Crystal & Symmetry & Case & Method & Result \\
\hline
rhombohedral Al4C3 & R-3m & +1.5% biaxial strain in the (11-20) plane & DD-r2SCANH & theoretical smallest direct gap 3.041 eV \\
tetragonal SrMoF$_{6}$ (strontium molybdenum fluoride) & I4/m, no. 87 & - & vdW-DF-C09 & net magnetic moment 0.25 μB/atom \\